Relaxed structures from a DFT study of interstitial F in MgZn3Se4 (P-43m)

They can include metastable forms and reference structures, such as a clean host or a free molecule. Learned potentials proposed many of the starting structures, and made any amorphous part.

A periodic cell (FMg12Se48Zn36, atomic moments summing to 0.7 μB), relaxed in r2SCAN:
97
Lattice="5.7376 11.4751 5.7376 5.7376 5.7376 -11.4751 -5.7376 11.4751 -5.7376" pbc="T T T"
Mg 0.197 17.175 -17.009
F 1.505 16.825 -15.651
Zn 2.927 16.814 -14.267
Se 4.135 18.635 -13.071
Se 4.259 12.935 -12.944
Se 1.423 15.624 -12.801
Mg 5.734 11.49 -11.472
Mg -0.007 17.241 -11.479
Mg 5.678 17.254 -11.53
Zn 2.853 20.069 -11.493
Mg 5.732 22.957 -11.477
Zn 2.888 14.28 -11.396
Se 4.161 10.108 -10.021
Se 1.41 12.941 -9.989
Se 7.202 12.963 -10.009
Se -1.477 15.751 -10.037
Se 4.275 15.764 -10.012
Se 1.456 18.698 -10.009
Se 7.182 18.662 -10.023
Se 4.26 21.468 -10.029
Se 7.193 24.44 -10.015
Zn 2.789 11.528 -8.566
Zn 8.609 11.525 -8.601
Zn -0.029 14.373 -8.613
Zn 5.734 14.365 -8.608
Zn 2.859 17.219 -8.618
Zn 8.622 17.233 -8.582
Zn 5.73 20.074 -8.623
Zn 2.866 22.943 -8.614
Zn 8.586 22.954 -8.622
Zn 5.71 25.832 -8.613
Zn 5.603 8.835 -8.494
Se 4.267 7.234 -7.227
Se 1.432 10.012 -7.206
Se 7.212 10.085 -7.16
Se -1.491 12.972 -7.207
Se 4.255 12.963 -7.208
Se 1.454 15.762 -7.217
Se 7.194 15.76 -7.211
Se 10.055 18.61 -7.151
Se 4.257 18.684 -7.218
Se 1.456 21.489 -7.215
Se 7.203 21.469 -7.224
Se 4.258 24.403 -7.213
Zn -2.746 14.572 -5.868
Zn 2.856 8.628 -5.761
Mg 0.033 17.274 -5.751
Zn 2.867 20.093 -5.751
Zn 8.62 20.055 -5.773
Mg 5.733 22.936 -5.756
Mg -0.012 11.501 -5.736
Mg 5.722 11.529 -5.703
Zn 2.853 14.366 -5.748
Zn 8.593 14.363 -5.741
Mg 5.724 17.223 -5.741
Se -4.601 13.662 -4.609
Se 1.472 7.206 -4.314
Se -1.351 9.895 -4.308
Se 4.253 10.021 -4.279
Se 1.461 12.959 -4.278
Se 9.964 15.738 -4.266
Se -1.419 15.827 -4.259
Se 4.253 15.754 -4.276
Se 1.485 18.709 -4.263
Se 7.191 18.697 -4.279
Se 4.261 21.491 -4.276
Se 7.21 12.965 -4.249
Zn 2.898 5.79 -2.939
Zn 5.721 8.627 -2.878
Zn 2.854 11.481 -2.876
Zn -0.023 14.329 -2.878
Zn 5.718 14.354 -2.87
Zn 2.852 17.204 -2.871
Zn 8.586 17.222 -2.891
Zn 0.001 20.107 -2.874
Zn 5.708 20.076 -2.877
Zn 2.847 22.959 -2.889
Zn 0.059 8.55 -2.839
Se 1.448 4.363 -1.566
Se 4.26 7.228 -1.477
Se 1.461 10.026 -1.459
Se 4.254 12.946 -1.475
Se 1.443 15.73 -1.471
Se 7.194 15.755 -1.476
Se -1.462 18.707 -1.464
Se 4.255 18.663 -1.478
Se 1.474 21.489 -1.5
Zn 2.87 8.634 0.007
Mg 5.733 11.487 -0.008
Zn 2.847 14.332 0
Zn 8.591 14.34 -0.026
Mg 5.714 17.196 0
Zn 2.857 20.089 -0.026
Se 4.266 10.026 1.466
Se 7.194 12.961 1.46
Se 4.248 15.729 1.471
Zn 5.698 14.313 2.889

A periodic cell (FMg6Se24Zn18, charge -1), relaxed in r2SCAN with forces of up to 0.21 eV/Å left:
49
Lattice="-5.7376 -5.7376 5.7376 -5.7376 5.7376 5.7376 -5.7376 0 -11.4751" pbc="T T T"
Se -7.205 1.465 -7.234
Zn -8.564 -2.795 -5.793
Mg -5.707 0.036 -5.747
Zn -8.644 2.887 -5.742
Mg -11.238 5.541 -5.53
F -10.087 4.526 -4.375
Se -9.983 -4.052 -4.291
Se -7.164 -1.435 -4.286
Se -9.997 1.418 -4.289
Zn -11.481 -2.814 -2.858
Zn -8.599 -0.026 -2.88
Zn -5.682 2.824 -2.878
Zn -11.44 2.943 -2.948
Zn -2.799 -0.029 -2.833
Se -4.283 -1.504 -1.518
Se -7.197 1.448 -1.472
Se -12.948 1.482 -1.51
Se -9.986 -1.458 -1.444
Se -10.014 4.235 -1.401
Zn -8.566 -2.918 -0.047
Mg -5.739 -0.053 -0.027
Mg -11.493 0.013 -0.024
Zn -8.613 2.839 0.008
Se -12.837 -1.533 1.449
Se -1.601 -1.521 1.447
Se -4.266 1.436 1.398
Se -7.201 4.244 1.436
Se -9.931 -4.3 1.481
Se -7.184 -1.53 1.462
Se -10.006 1.436 1.471
Zn -14.509 -0.14 2.658
Zn -8.594 -0.051 2.843
Zn -2.884 -0.001 2.837
Zn -5.734 2.826 2.79
Zn -5.744 -2.95 2.896
Zn -11.511 2.824 2.853
Se -4.26 4.209 4.12
Se -4.286 -1.457 4.224
Se -12.994 1.391 4.18
Se -7.212 1.448 4.234
Se -9.959 -1.519 4.27
Se -7.084 -4.405 4.356
Zn -8.526 -2.942 5.704
Mg -11.499 -0.031 5.667
Mg -5.744 -0.016 5.717
Zn -8.661 2.824 5.701
Se -7.211 -1.467 7.182
Se -10.049 1.425 7.164
Zn -8.611 -0.003 8.57

A periodic cell (FMg12Se48Zn36, charge +1), relaxed in r2SCAN:
97
Lattice="5.7376 11.4751 5.7376 5.7376 5.7376 -11.4751 -5.7376 11.4751 -5.7376" pbc="T T T"
Se 1.415 18.679 -15.734
Zn 2.821 17.198 -14.362
Zn -0.002 14.347 -14.293
Se 4.245 12.972 -12.937
Se 1.449 15.779 -12.9
Zn 2.855 20.168 -11.725
Mg -0.013 11.489 -11.466
Mg 5.699 11.472 -11.488
Zn 2.809 14.342 -11.475
Mg 0.224 17.437 -11.366
Mg 5.689 22.905 -11.433
F 1.363 18.975 -11.127
Se 4.421 15.649 -10.054
Se -1.526 15.82 -10.142
Se 4.224 10.034 -10
Se 7.174 12.917 -10.004
Se 1.415 12.985 -9.979
Se 4.17 21.374 -10.023
Se 7.166 24.416 -9.999
Se 1.252 17.694 -8.873
Zn -0.222 14.351 -8.717
Zn 2.908 5.731 -8.559
Zn -0.005 8.609 -8.574
Zn 5.67 8.604 -8.606
Zn 2.802 11.475 -8.608
Zn 3.566 17.304 -8.626
Zn 5.815 20.145 -8.63
Zn 2.855 22.929 -8.624
Zn 5.819 14.288 -8.538
Se 7.145 10.091 -7.307
Se 1.182 15.86 -7.301
Se 4.284 7.189 -7.163
Se 1.466 10.006 -7.173
Se -1.527 12.945 -7.211
Se 4.249 12.934 -7.207
Se 7.246 15.721 -7.176
Se 9.985 18.683 -7.197
Se 1.483 21.422 -7.2
Se 7.224 21.535 -7.205
Se 4.24 24.389 -7.215
Se 4.497 18.774 -7.053
Mg -0.038 11.478 -5.769
Zn 2.859 8.568 -5.729
Mg 5.725 11.437 -5.711
Zn -2.945 14.323 -5.742
Zn 8.644 14.317 -5.702
Mg 11.446 17.204 -5.733
Zn 2.881 20.087 -5.682
Zn 8.59 20.095 -5.739
Zn 3.068 14.215 -5.565
Mg 5.875 17.181 -5.634
Mg -0.168 17.279 -5.645
Se 1.408 7.215 -4.279
Se -1.508 10.023 -4.292
Se 1.459 12.943 -4.3
Se 7.192 12.926 -4.27
Se -1.517 15.686 -4.251
Se 1.447 18.68 -4.274
Se 4.332 9.891 -4.228
Se 10.015 15.729 -4.239
Se 4.274 15.783 -4.229
Se 7.257 18.711 -4.196
Se 4.277 21.495 -4.241
Zn 2.783 5.686 -2.933
Zn -2.865 5.768 -2.888
Zn -0.054 8.625 -2.888
Zn 2.907 11.434 -2.903
Zn 0 14.339 -2.87
Zn -0.02 20.089 -2.864
Zn 2.828 22.946 -2.875
Zn 5.75 14.328 -2.848
Zn 2.813 17.224 -2.828
Zn 5.583 8.539 -2.559
Se 1.424 4.254 -1.475
Se 1.434 10.041 -1.527
Se -1.473 12.917 -1.509
Se 4.268 12.918 -1.489
Se 7.183 15.75 -1.478
Se -1.462 18.663 -1.464
Se 4.234 18.688 -1.466
Se 1.439 21.483 -1.47
Se 4.02 7.171 -1.362
Se 1.443 15.728 -1.45
Zn 2.727 8.68 0.047
Mg 0.035 11.508 -0.041
Mg 5.737 11.456 -0.009
Zn 2.88 14.332 -0.013
Zn 8.573 14.339 -0.031
Mg 5.706 17.207 -0.012
Zn 2.825 20.077 0.007
Se 4.243 10.005 1.456
Se 1.476 12.944 1.464
Se 7.187 12.936 1.451
Se 4.255 15.736 1.465
Zn 2.881 5.762 2.838
Zn 2.878 11.475 2.876
Zn 5.715 14.325 2.86

A periodic cell (FMg12Se48Zn36, charge +1), relaxed in r2SCAN:
97
Lattice="5.7376 11.4751 5.7376 5.7376 5.7376 -11.4751 -5.7376 11.4751 -5.7376" pbc="T T T"
Zn 0.219 14.404 -14.45
Se 1.54 15.785 -12.948
Se 4.234 24.359 -12.871
Zn 2.877 20.003 -11.693
Zn 2.917 14.36 -11.486
Mg 0.052 17.239 -11.479
Mg 5.749 17.224 -11.458
Zn 3.016 8.543 -11.389
Mg 0.141 11.399 -11.37
Mg 5.435 22.742 -11.263
F 4.314 21.202 -10.991
Se -1.446 15.688 -10.086
Se 4.335 10.004 -9.964
Se 7.19 12.939 -10.004
Se 1.528 12.973 -9.989
Se 4.283 15.761 -9.999
Se 1.526 18.771 -10.027
Se 7.145 18.752 -9.951
Se 4.423 22.587 -8.708
Zn 5.762 8.565 -8.593
Zn 2.885 11.46 -8.614
Zn 0.011 14.328 -8.615
Zn 5.73 14.336 -8.603
Zn 2.859 17.221 -8.641
Zn 8.531 17.214 -8.56
Zn 2.093 22.874 -8.623
Zn 5.963 20.004 -8.227
Se 4.274 7.183 -7.203
Se 1.464 10 -7.242
Se 7.186 10.021 -7.214
Se -1.466 12.936 -7.23
Se 4.236 12.962 -7.224
Se 7.148 15.744 -7.157
Se 1.453 15.775 -7.233
Se 4.215 18.725 -7.184
Se 4.572 24.449 -7.182
Se 1.175 21.374 -7.067
Se 7.43 21.502 -7.085
Zn 2.846 8.596 -5.773
Mg 0.008 11.472 -5.761
Mg 5.648 11.455 -5.79
Zn 2.838 14.356 -5.758
Zn -2.863 14.327 -5.748
Zn 8.6 14.339 -5.74
Mg -0.027 17.206 -5.739
Mg 5.682 17.221 -5.695
Zn 2.812 20.097 -5.69
Se 1.47 7.186 -4.296
Se -1.442 9.967 -4.319
Se 4.217 10.002 -4.286
Se -4.26 12.923 -4.283
Se 1.455 12.96 -4.29
Se 6.981 13.054 -4.314
Se -1.484 15.736 -4.269
Se 10.024 15.696 -4.256
Se 4.154 15.8 -4.255
Se 7.233 18.655 -4.272
Se 4.265 21.471 -4.282
Se 1.395 18.7 -4.249
Zn 2.84 5.667 -2.924
Zn -2.804 5.783 -2.914
Zn 5.603 8.528 -2.915
Zn 0.022 8.601 -2.886
Zn -2.816 11.45 -2.943
Zn 2.827 11.485 -2.88
Zn 0.028 14.381 -2.865
Zn 8.631 17.184 -2.876
Zn 5.75 20.056 -2.89
Zn 2.872 22.915 -2.854
Zn 5.564 14.422 -2.829
Zn 2.759 17.242 -2.817
Zn -0.057 20.055 -2.792
Se -1.413 12.878 -1.553
Se 1.465 4.233 -1.49
Se 4.202 7.132 -1.495
Se -1.437 7.217 -1.475
Se 1.467 10.008 -1.465
Se 7.195 15.71 -1.499
Se 4.288 18.652 -1.508
Se 1.479 21.449 -1.466
Se 4.177 12.964 -1.438
Se 1.372 15.806 -1.396
Mg 0.019 5.724 -0.016
Zn 2.848 8.585 -0.008
Zn 8.482 14.349 0.039
Zn 2.799 14.404 0.009
Mg 5.737 17.198 -0.017
Zn 2.902 20.031 -0.034
Mg 0.017 22.906 0.006
Mg 5.553 11.494 0.102
Se 1.488 18.605 1.37
Se 7.186 12.885 1.464
Se 4.285 15.725 1.459
Se 4.172 9.966 1.552
Zn 2.861 5.74 2.857
Zn 5.726 14.318 2.87
Se 4.294 12.89 4.268

A periodic cell (FMg6Se24Zn18, charge +1), relaxed in HSE06 with forces of up to 0.16 eV/Å left:
49
Lattice="-5.7376 -5.7376 5.7376 -5.7376 5.7376 5.7376 -5.7376 0 -11.4751" pbc="T T T"
Zn -8.311 0.26 -8.854
Se -7.033 1.569 -7.316
Se -10.051 4.296 -7.139
Mg -5.585 0.095 -5.816
Zn -8.553 2.879 -5.826
Zn -7.976 -2.812 -5.733
Se -10.262 -3.237 -5.153
Se -9.94 1.475 -4.346
Se -12.949 4.218 -4.252
Se -6.994 -1.292 -4.23
Zn -11.543 -2.503 -2.984
Zn -8.572 0.065 -2.877
Zn -5.703 2.832 -2.862
Zn -11.376 2.862 -2.914
Zn -2.883 -0.045 -2.831
Se -7.301 -4.303 -1.583
Se -12.848 1.399 -1.57
Se -9.942 -1.438 -1.514
Se -4.313 -1.481 -1.445
Se -7.167 1.455 -1.438
Se -9.985 4.135 -1.367
Zn -8.594 -2.895 -0.022
Mg -11.418 -0.029 -0.01
Mg -5.757 -0.041 0.043
Zn -8.555 2.787 0.09
Mg -17.018 0.041 0.252
Se -12.87 -1.537 1.415
Se -9.941 -4.262 1.492
Se -7.257 -1.479 1.49
Se -10.011 1.423 1.5
Se -4.346 1.455 1.548
Se -7.205 4.278 1.484
F -15.844 0.21 1.769
Zn -5.985 -2.984 2.94
Zn -14.294 -0.293 2.929
Zn -8.644 -0.036 2.915
Zn -11.446 2.836 2.886
Zn -5.789 2.925 2.947
Se -10.063 -1.47 4.303
Se -7.28 1.504 4.282
Se -7.272 -4.42 4.423
Se -4.54 -1.665 4.529
Zn -8.692 -2.91 5.729
Mg -11.552 0.036 5.71
Mg -5.879 0.107 5.818
Zn -8.686 2.874 5.765
Se -7.442 -1.326 7.18
Se -10.151 1.533 7.229
Zn -8.809 0.079 8.636

A periodic cell (FMg6Se24Zn18, net moment 1 μB), relaxed in HSE06:
49
Lattice="-5.7376 -5.7376 5.7376 -5.7376 5.7376 5.7376 -5.7376 0 -11.4751" pbc="T T T"
Se -7.178 1.496 -7.238
Zn -8.472 -2.598 -5.882
Zn -8.604 2.891 -5.764
Mg -11.47 0.065 -5.74
Mg -5.68 0.078 -5.743
Se -10.361 -3.502 -4.642
Se -7.149 -1.353 -4.265
Se -9.995 1.506 -4.267
Zn -5.767 -2.86 -2.88
Zn -8.599 0.063 -2.858
Zn -11.495 2.897 -2.881
Zn -2.808 -0.004 -2.813
Zn -11.607 -2.599 -2.75
Se -7.338 -4.296 -1.59
Se -4.293 -1.465 -1.481
Se -12.981 1.501 -1.462
Se -9.999 -1.361 -1.407
Se -7.177 1.481 -1.44
Se -10.044 4.148 -1.32
Zn -8.616 -2.863 -0.013
Mg -5.723 -0.006 0.013
Mg -11.502 0.074 0.039
Zn -8.572 2.813 0.097
Mg -17.008 -0.022 0.218
Se -12.81 -1.579 1.44
Se -1.505 -1.475 1.446
Se -4.269 1.516 1.426
Se -9.925 -4.287 1.491
Se -7.209 -1.469 1.457
Se -10.014 1.458 1.53
Se -7.183 4.294 1.467
F -15.703 -0.33 1.592
Zn -2.844 0.071 2.775
Zn -11.38 -2.919 2.901
Zn -5.79 -2.878 2.897
Zn -8.597 -0.018 2.886
Zn -5.725 2.891 2.858
Zn -14.268 -0.388 2.962
Se -4.304 -1.341 4.174
Se -7.211 1.49 4.25
Se -10 -1.449 4.298
Se -7.129 -4.334 4.354
Zn -8.561 -2.864 5.707
Mg -11.542 0.044 5.675
Zn -8.63 2.874 5.716
Se -7.293 -1.322 7.182
Se -10.089 1.51 7.16
Zn -8.72 0.088 8.602
Se -10.014 -1.452 9.987

A periodic cell (FMg6Se24Zn18, charge -1), relaxed in HSE06 with forces of up to 0.16 eV/Å left:
49
Lattice="-5.7376 -5.7376 5.7376 -5.7376 5.7376 5.7376 -5.7376 0 -11.4751" pbc="T T T"
Se -9.965 -1.52 -7.177
Se -7.212 1.446 -7.219
Mg -5.727 -0.01 -5.758
Mg -11.446 -0.051 -5.746
Zn -8.622 2.804 -5.742
Zn -8.474 -2.995 -5.635
Se -10.034 1.44 -4.27
Se -10.097 -4.243 -4.244
Se -7.233 -1.366 -4.247
Zn -2.884 -0.041 -2.86
Zn -5.731 2.805 -2.861
Zn -11.455 2.91 -2.904
Zn -11.485 -2.812 -2.808
Zn -8.667 0 -2.796
Se -12.953 1.482 -1.622
Se -15.732 -1.463 -1.465
Se -4.305 -1.517 -1.517
Se -9.978 4.296 -1.498
Se -7.242 -4.24 -1.385
Se -7.187 1.439 -1.434
Se -10.132 -1.357 -1.346
Zn -8.67 -2.807 0.011
Mg -5.708 -0.045 -0.01
Zn -8.567 2.909 -0.027
Mg -11.682 0.217 0.212
F -12.801 1.357 1.335
Se -1.471 -1.444 1.43
Se -10.001 -4.294 1.463
Se -12.959 -1.611 1.48
Se -7.182 -1.478 1.477
Se -9.846 1.483 1.48
Se -4.276 1.452 1.464
Se -7.166 4.286 1.472
Zn -11.584 2.735 2.723
Zn -14.245 0.078 2.765
Zn -5.712 -2.865 2.88
Zn -8.539 -0.005 2.89
Zn -2.887 -0.036 2.875
Zn -5.726 2.865 2.875
Se -7.211 -4.277 4.249
Se -10.007 -1.47 4.257
Se -7.161 1.464 4.308
Mg -5.739 -5.717 5.722
Zn -8.615 -2.888 5.725
Mg -11.476 0.011 5.718
Zn -8.616 2.892 5.708
Se -7.217 -1.484 7.183
Se -10.02 1.476 7.169
Zn -8.623 -0.006 8.546

A periodic cell (FMg6Se24Zn18, net moment 1 μB), relaxed in HSE06 with forces of up to 0.12 eV/Å left:
49
Lattice="-5.7376 -5.7376 5.7376 -5.7376 5.7376 5.7376 -5.7376 0 -11.4751" pbc="T T T"
Se -10.003 -1.487 -7.201
Se -7.211 1.451 -7.227
Zn -8.659 2.788 -5.764
Mg -11.462 -5.704 -5.735
Zn -8.541 -2.914 -5.727
Mg -5.764 -0.005 -5.735
Se -10.008 -4.244 -4.252
Se -7.263 -1.4 -4.254
Se -10.067 1.432 -4.28
Zn -5.855 -2.864 -2.869
Zn -2.889 -0.013 -2.851
Zn -5.748 2.805 -2.887
Zn -11.5 2.881 -2.922
Zn -11.471 -2.839 -2.833
Zn -8.682 0.007 -2.839
Se -13.02 1.477 -1.626
Se -4.308 -1.457 -1.463
Se -7.207 1.434 -1.468
Se -10.046 4.282 -1.495
Se -7.271 -4.255 -1.416
Se -10.102 -1.372 -1.36
Zn -8.546 2.948 -0.124
Zn -8.673 -2.844 0.017
Mg -11.769 0.036 0.038
Mg -5.747 -0.007 0.023
F -12.194 1.338 1.308
Se -1.478 -1.439 1.422
Se -10.013 -4.3 1.466
Se -13.027 -1.619 1.487
Se -7.191 -1.509 1.469
Se -4.286 1.458 1.474
Se -7.208 4.267 1.479
Se -9.664 1.693 1.703
Zn -14.307 0.009 2.825
Zn -5.716 -2.892 2.875
Zn -8.531 -0.127 2.945
Zn -2.882 -0.021 2.863
Zn -5.729 2.866 2.875
Se -7.213 -4.278 4.257
Se -10.047 -1.502 4.274
Se -7.212 1.473 4.277
Se -4.283 4.274 4.272
Zn -8.62 -2.902 5.732
Mg -11.513 0.005 5.71
Mg -5.756 -0.047 5.724
Zn -8.632 2.894 5.726
Se -10.043 1.462 7.147
Se -7.223 -1.499 7.187
Zn -8.663 -0.024 8.523

A periodic cell (FMg6Se24Zn18, charge +1), relaxed in DD-RSH-CAM with forces of up to 0.15 eV/Å left:
49
Lattice="-5.7376 -5.7376 5.7376 -5.7376 5.7376 5.7376 -5.7376 0 -11.4751" pbc="T T T"
Zn -8.333 0.225 -8.82
Se -7.021 1.554 -7.31
Se -10.054 4.306 -7.125
Zn -7.951 -2.806 -5.754
Mg -5.576 0.1 -5.808
Zn -8.546 2.873 -5.833
Mg -11.276 -5.688 -5.475
Se -10.238 -3.231 -5.171
Se -9.941 1.461 -4.359
Se -12.937 4.22 -4.259
Se -6.986 -1.281 -4.237
Zn -11.538 -2.524 -2.993
Zn -8.571 0.062 -2.877
Zn -5.711 2.842 -2.863
Zn -11.371 2.858 -2.923
Zn -2.884 -0.05 -2.827
Se -7.304 -4.311 -1.589
Se -12.828 1.377 -1.575
Se -9.947 -1.444 -1.514
Se -4.32 -1.477 -1.429
Se -7.161 1.453 -1.431
Se -9.997 4.144 -1.365
Zn -8.585 -2.89 -0.024
Mg -11.409 -0.037 -0.015
Mg -5.757 -0.038 0.046
Zn -8.555 2.794 0.089
Se -12.872 -1.521 1.402
Se -9.938 -4.255 1.491
Se -7.245 -1.471 1.49
Se -10.024 1.42 1.489
Se -7.194 4.29 1.477
Se -4.355 1.438 1.561
F -15.865 0.219 1.762
Zn -5.988 -2.99 2.942
Zn -14.333 -0.273 2.897
Zn -8.648 -0.035 2.914
Zn -11.449 2.839 2.889
Zn -5.787 2.929 2.952
Se -10.067 -1.466 4.316
Se -7.276 1.496 4.284
Se -7.266 -4.434 4.441
Se -4.541 -1.646 4.533
Zn -8.697 -2.916 5.742
Mg -11.556 0.039 5.703
Mg -5.89 0.11 5.824
Zn -8.68 2.873 5.77
Se -7.444 -1.321 7.183
Se -10.164 1.529 7.218
Zn -8.814 0.086 8.641

A periodic cell (FMg6Se24Zn18, net moment 1 μB), relaxed in DD-RSH-CAM with forces of up to 0.15 eV/Å left:
49
Lattice="-5.7376 -5.7376 5.7376 -5.7376 5.7376 5.7376 -5.7376 0 -11.4751" pbc="T T T"
Se -7.173 1.479 -7.224
Zn -8.454 -2.598 -5.893
Zn -8.602 2.896 -5.76
Mg -5.675 0.084 -5.73
Se -10.346 -3.51 -4.628
Se -7.144 -1.345 -4.266
Se -10.006 1.505 -4.279
Zn -5.77 -2.859 -2.878
Zn -8.604 0.065 -2.862
Zn -11.489 2.902 -2.883
Zn -2.806 -0.01 -2.812
Zn -5.647 2.818 -2.835
Zn -11.618 -2.601 -2.734
Se -7.339 -4.306 -1.598
Se -4.306 -1.456 -1.474
Se -12.972 1.486 -1.465
Se -10.001 -1.356 -1.402
Se -7.176 1.472 -1.431
Se -10.056 4.166 -1.313
Zn -8.611 -2.863 -0.018
Mg -5.727 -0.005 0.017
Mg -11.493 0.079 0.037
Zn -8.577 2.819 0.095
Mg -16.995 -0.03 0.231
Se -12.796 -1.564 1.427
Se -1.5 -1.471 1.444
Se -4.28 1.511 1.421
Se -9.922 -4.285 1.492
Se -7.204 -1.468 1.455
Se -10.019 1.452 1.528
Se -7.176 4.304 1.453
F -15.704 -0.346 1.577
Zn -2.85 0.071 2.78
Zn -5.789 -2.884 2.904
Zn -14.294 -0.38 2.93
Zn -8.595 -0.022 2.889
Zn -5.727 2.897 2.858
Se -4.311 -1.339 4.186
Se -10.007 -1.448 4.304
Se -7.204 1.491 4.256
Se -7.124 -4.351 4.365
Zn -8.558 -2.869 5.712
Mg -11.544 0.047 5.665
Mg -5.734 0.068 5.734
Zn -8.632 2.88 5.715
Se -10.1 1.508 7.148
Se -7.282 -1.318 7.177
Zn -8.722 0.091 8.595
Se -10.015 -1.447 9.994

A periodic cell (FMg6Se24Zn18, charge -1), relaxed in DD-RSH-CAM with forces of up to 0.31 eV/Å left:
49
Lattice="-5.7376 -5.7376 5.7376 -5.7376 5.7376 5.7376 -5.7376 0 -11.4751" pbc="T T T"
Se -9.963 -1.523 -7.157
Se -7.206 1.436 -7.219
Mg -5.724 -0.006 -5.759
Mg -11.443 -0.054 -5.741
Zn -8.618 2.805 -5.747
Zn -8.466 -3.001 -5.629
Se -7.227 -1.35 -4.253
Se -10.033 1.437 -4.279
Se -10.11 -4.245 -4.249
Zn -2.885 -0.044 -2.863
Zn -5.726 2.802 -2.862
Zn -11.449 2.917 -2.909
Zn -11.483 -2.806 -2.801
Zn -8.673 0 -2.79
Se -12.946 1.484 -1.627
Se -15.74 -1.455 -1.459
Se -4.324 -1.518 -1.52
Se -9.976 4.315 -1.501
Se -7.24 -4.245 -1.373
Se -7.181 1.435 -1.43
Se -10.146 -1.341 -1.328
Zn -8.672 -2.8 0.01
Mg -5.713 -0.048 -0.013
Zn -8.569 2.913 -0.031
Mg -11.698 0.23 0.227
F -12.807 1.36 1.339
Se -1.471 -1.442 1.417
Se -9.998 -4.302 1.457
Se -12.956 -1.614 1.482
Se -7.171 -1.477 1.477
Se -4.28 1.438 1.459
Se -9.843 1.481 1.476
Se -7.158 4.289 1.465
Zn -11.593 2.729 2.718
Zn -14.24 0.086 2.757
Zn -5.705 -2.869 2.885
Zn -8.541 -0.005 2.891
Zn -2.886 -0.043 2.878
Zn -5.725 2.862 2.875
Se -7.209 -4.285 4.25
Se -10.016 -1.462 4.264
Se -7.153 1.454 4.314
Mg -5.742 -5.716 5.723
Zn -8.618 -2.891 5.722
Mg -11.478 0.013 5.72
Zn -8.621 2.887 5.7
Se -7.211 -1.485 7.173
Se -10.021 1.468 7.165
Zn -8.619 -0.008 8.546

A periodic cell (FMg6Se24Zn18, net moment 1 μB), relaxed in DD-RSH-CAM with forces of up to 0.23 eV/Å left:
49
Lattice="-5.7376 -5.7376 5.7376 -5.7376 5.7376 5.7376 -5.7376 0 -11.4751" pbc="T T T"
Se -10.009 -1.487 -7.2
Se -7.203 1.445 -7.229
Zn -8.657 2.79 -5.776
Mg -11.46 -5.7 -5.733
Zn -8.537 -2.909 -5.731
Mg -5.767 0.001 -5.737
Se -10.014 -4.238 -4.258
Se -7.267 -1.385 -4.265
Se -10.071 1.431 -4.298
Se -4.286 1.431 -4.28
Zn -5.879 -2.915 -2.926
Zn -5.751 2.808 -2.892
Zn -11.508 2.886 -2.938
Zn -11.461 -2.823 -2.822
Zn -8.695 0.012 -2.835
Zn -2.91 -0.031 -2.846
Se -13.012 1.478 -1.62
Se -4.356 -1.468 -1.468
Se -7.199 1.427 -1.466
Se -10.065 4.289 -1.498
Se -7.274 -4.266 -1.408
Se -10.119 -1.341 -1.328
Zn -8.531 2.969 -0.156
Zn -8.679 -2.84 0.017
Mg -5.758 -0.008 0.031
Mg -11.781 0.086 0.079
F -12.157 1.351 1.325
Se -1.481 -1.434 1.406
Se -13.024 -1.605 1.479
Se -7.18 -1.516 1.47
Se -4.298 1.448 1.473
Se -7.197 4.285 1.47
Se -9.584 1.699 1.714
Zn -14.311 0.012 2.82
Zn -5.71 -2.911 2.878
Zn -2.882 -0.029 2.862
Zn -5.736 2.865 2.874
Zn -8.508 -0.159 2.972
Se -7.213 -4.297 4.262
Se -10.063 -1.498 4.285
Se -7.194 1.464 4.301
Se -4.291 4.28 4.275
Zn -8.623 -2.917 5.735
Mg -5.749 -0.052 5.726
Mg -11.509 0.018 5.719
Zn -8.65 2.894 5.711
Se -7.212 -1.503 7.177
Se -10.035 1.449 7.151
Zn -8.65 -0.04 8.53

A periodic cell (FMg6Se24Zn18, charge -1), relaxed in HSE06:
49
Lattice="-5.7376 -5.7376 5.7376 -5.7376 5.7376 5.7376 -5.7376 0 -11.4751" pbc="T T T"
Zn -8.634 0.039 -8.57
Se -7.228 1.508 -7.171
Zn -8.572 -2.827 -5.778
Mg -5.736 0.05 -5.728
Zn -8.707 2.98 -5.671
Mg -11.261 5.527 -5.511
F -10.143 4.415 -4.381
Se -9.998 -4.091 -4.264
Se -7.173 -1.445 -4.274
Se -9.996 1.398 -4.264
Zn -11.391 3.009 -3.003
Zn -8.601 -0.035 -2.857
Zn -11.499 -2.825 -2.83
Zn -2.809 0.016 -2.818
Se -7.243 -4.316 -1.515
Se -4.293 -1.469 -1.503
Se -12.922 1.519 -1.518
Se -7.199 1.455 -1.459
Se -10.002 -1.452 -1.414
Se -10.012 4.272 -1.379
Zn -8.581 -2.901 -0.016
Mg -11.498 0.048 -0.017
Mg -5.739 -0.041 0.005
Zn -8.609 2.852 0.022
Se -4.283 1.448 1.433
Se -9.964 -4.284 1.496
Se -12.852 -1.476 1.476
Se -7.194 -1.502 1.486
Se -1.641 -1.476 1.472
Se -10.004 1.447 1.487
Se -7.216 4.275 1.454
Zn -14.491 -0.095 2.724
Zn -5.74 2.866 2.812
Zn -11.433 -2.884 2.885
Zn -5.764 -2.932 2.922
Zn -8.598 -0.02 2.875
Zn -11.504 2.841 2.87
Se -9.97 -1.493 4.299
Se -4.302 -1.46 4.261
Se -7.202 1.479 4.259
Se -7.095 -4.388 4.39
Zn -8.544 -2.929 5.727
Mg -11.501 -0.01 5.7
Mg -5.745 -0.001 5.732
Zn -8.668 2.855 5.714
Se -7.205 -1.459 7.188
Se -10.054 1.456 7.181
Zn -8.585 0.044 8.574
Se -9.995 -1.469 9.86
